Simulation summary

Task: estimate the hybrid DFT (HSE06) result for Si3Te4 in R-3m (remark: doubtful).
Answer: density of states within about 0.2 eV of the Fermi energy 0.491 states/eV per atom

Task: estimate the SevenNet-0 (machine-learned potential) result for Zr2AlN in R-3m.
Answer: E_form -1.09 eV/atom

Q: What does SevenNet-0 (machine-learned potential) give for BiRhF6 in R-3?
A: The Hill shear modulus is 18.46 GPa, the modulus of elasticity (Hill average) is 41.87 GPa, the elastic stiffness c11 is 36.53 GPa, the elastic stiffness c12 is -3.17 GPa, the elastic stiffness c13 is 17.36 GPa and the elastic stiffness c33 is 57.24 GPa.

Task: estimate the LAK result for WPtCd in P4/nmm (+3% biaxial strain in the (001) plane).
Answer: calculated energy band gap 0.00 eV

Task: estimate the rVV10 result for In3Ga5Se5S3 in P3m1 (+1.5% biaxial strain in the (0001) plane, other dimensions held).
Answer: strain energy per atom 3.626 meV per atom and average of the two in-plane principal stresses (tension taken as positive) 1.424 GPa

Q: What does DFT (r2SCAN) give for BaCaNi in P21/m (-2% [100] uniaxial strain)?
A: The volume per atom is 35.1 Å^3/atom.

Q: What does r2SCAN+D3(BJ) give for TaPt in P4/nmm (biaxially strained by -1.5% in the (100) plane)?
A: The volume per atom is 16.3 Å^3/atom.

Q: What does PET-OMat-S (machine-learned potential) give for In2CrN3 in C2/m?
A: The E_form is 0.18 eV/atom.

Q: What does DFT (r2SCAN) give for TaW2Cr in Imm2?
A: The volume per atom is 15.3 Å^3/atom.

Task: estimate the DFT-PBEsol result for chalcopyrite silver aluminum selenide in I-42d.
Answer: Hill shear modulus 18.28 GPa, modulus of elasticity (Hill average) 49.93 GPa, elastic stiffness c11 80.58 GPa, elastic stiffness c12 54.77 GPa, elastic stiffness c13 54.08 GPa and elastic stiffness c33 72.97 GPa

Q: What does DFT (r2SCAN) give for MgAs3P in Pc?
A: The volume per atom is 22.5 Å^3/atom.

Task: estimate the PET-OMAD-S (machine-learned potential) result for chalcopyrite zinc silicon nitride.
Answer: bulk elastic modulus 202 GPa

Task: estimate the DFT-PBEsol result for B3AlSb3As in Amm2 (at 1.5 gigapascals).
Answer: calculated energy band gap 0.49 eV

Q: What does vdW-DF-C09 give for BaLiSn in P63/mmc?
A: The density of states within about 0.2 eV of the Fermi energy is 1.204 states/eV per atom.

Task: estimate the DFT-PBEsol result for scheelite zirconium germanate (biaxially strained by +1.5% in the (001) plane).
Answer: strain energy per atom 6.587 meV per atom and average of the two in-plane principal stresses (tension taken as positive) 6.644 GPa

Q: What does MACE-MPA-0 (machine-learned potential) give for Pb4MgSe2Te3 in R3m?
A: The elastic stiffness c44 is 28.77 GPa, the Poisson's ratio (Voigt–Reuss–Hill average) is 0.295, the longitudinal sound speed in the polycrystalline material is 3.023 km s⁻¹, the polycrystalline shear wave velocity is 1.630 km s⁻¹ and the Debye temperature from elastic constants is 171.6 K.